Simulation summary

| Formula | System | Theory | Remark | d(Si–Br) at the transition state for the bond being cleaved [Å] | ν‡ (magnitude of the imaginary frequency, fixed slab) [cm^-1] | q_Bader(ads) at the TS [e] | Zero-point energy correction to the forward activation energy [eV] |
|---|---|---|---|---|---|---|---|
| SiBr₂* dissociation into SiBr* and Br* on Si-terminated C54 TiSi₂(111) with 17.6 Si adatoms per nm² | surface cell area 1.36 nm² | rev-vdW-DF2 | the layer has a lower arrangement that the search missed; the barrier may be far too high, as the path may not begin at the reactant's lowest pose; the surface itself rearranges; the layer rearranges into a lower form than its reference; the search may have missed a lower arrangement of the layer | 2.65 | 38 | -0.43 | -0.02 |
| elementary step SiH₂Br* + * → SiH₂* + Br* on tetragonal MoSi₂(112) with Si termination | - | rev-vdW-DF2 | - | 2.58 | 42 | -0.29 | -0.02 |